Simulation summary

We ran vdW-DF2 on SiH3(NiPr2) adsorbed on bare W(110) (coverage 0.88 per nm², intact) (remark: partly dissociated, with a bond stretched by over 18%; at best metastable, as a reacted form is lower in r2SCAN+rVV10) and found that its shortest interfacial Si-W bond, adsorbate Si to substrate W is 2.57 Å.